Computed values

With r²SCAN+SOC, we obtain for CaPtAl in Pbcm a N(E) within ~0.4 eV of EF of 0.435 states/eV per atom.
Calculations on Cd substituting for Zn (site 1 of 3) in CaZn11 in I41/amd (1 in 22) with HSE06 hybrid DFT yield a N(E) within ~0.4 eV of EF of 0.176 states/eV per atom.